We ran HSE06 hybrid DFT on ordered Sr$_{0.2}$Ca$_{0.8}$O (space group C2/m, #12) and found that its formation energy is -2.93 eV/atom.

We ran r2SCAN meta-GGA on Ru$_3$GaGe$_2$ (space group P$\bar{3}$m1, #164) and found that its formation energy is -0.29 eV/atom.

When In3 Pa1 Pd12 (space group P4/mmm) is calculated with r2SCAN meta-GGA, the formation energy is -0.61 eV/atom.

When Ru2Si (space group Pnma) is calculated with optB86b-vdW, the formation energy is -0.36 eV/atom.

We ran r2SCAN meta-GGA on Ce$_2$Co$_2$Ge$_2$C (space group C2/m, #12) and found that its formation energy is -0.55 eV/atom.

When InSnBr$_3$ (space group R3c, #161) is calculated with r2SCAN+rVV10, the formation energy is -0.76 eV/atom.

When Ge$_2$Te$_3$ (space group P$\bar{3}$1m, #162) is calculated with r2SCAN+D4, the formation energy is -0.03 eV/atom.

We ran r2SCAN meta-GGA on CaIrSn$_2$ (space group Cmcm, #63) and found that its formation energy is -0.63 eV/atom.

We ran HSE06 hybrid DFT on half-Heusler HfRhSb (space group F$\bar{4}$3m, #216) and found that its formation energy is -1.21 eV/atom.

When Pd$_7$Se$_2$ (space group P2$_1$/c, #14) is calculated with r2SCAN+rVV10, the formation energy is -0.18 eV/atom.

When Pr4Ni3Ga (space group Pmm2) is calculated with r2SCAN meta-GGA, the formation energy is -0.33 eV/atom.

We ran r2SCAN meta-GGA on La2LuSe3 (space group P-3m1) and found that its formation energy is -2.10 eV/atom.

We ran r2SCAN meta-GGA on V$_3$Re (space group Fm$\bar{3}$m, #225) and found that its formation energy is -0.31 eV/atom.

When V$_2$Si (space group Pnma, #62) is calculated with r2SCAN meta-GGA, the formation energy is -0.54 eV/atom.

We ran r2SCAN meta-GGA on Ca2Ga2GeO7 (space group P21) and found that its formation energy is -2.49 eV/atom.

When Tl$_3$NbS$_4$ (space group I$\bar{4}$3m, #217) is calculated with r2SCAN+rVV10, the formation energy is -0.77 eV/atom.